DFT results

[r²SCAN with HSE06 band edges] Ga on a GaSb (110) substrate (remark: this method failed a lab check: a barrier's change between two contacts on one III–V crystal; this method failed a lab check: a barrier's change between two nitrides or other such compounds on Si or Ge): n-SBH = 0.542 eV, p-SBH = -0.00478 eV [observed: Ga on GaSb: Schottky barrier for electrons 0.47 eV (single crystal, (110) face, in situ cleaved, n-type, UPS)]
[r²SCAN with HSE06 band edges] Zr5Si3 on an InP (001) substrate (remark: this method failed a lab check: a barrier's change between two contacts on one III–V crystal; this method failed a lab check: a barrier's change between two nitrides or other such compounds on Si or Ge): n-SBH = 0.335 eV, p-SBH = 1.00 eV
[r²SCAN+rVV10 with HSE06 band edges] cubic NbRh3 (110) deposited on monoclinic ZrSe3 (001) (remark: this method failed a lab check: a barrier's change between two metals on one substrate): n-SBH = -0.00718 eV, p-SBH = 0.954 eV
[r²SCAN+rVV10 with HSE06 band edges] Fd-3m TiW(110) [bcc (110)] on Fd-3m Ag2MoO4(110) (remark: this method failed a lab check: a barrier's change between two metals on one substrate): n-SBH = 1.59 eV, p-SBH = 1.90 eV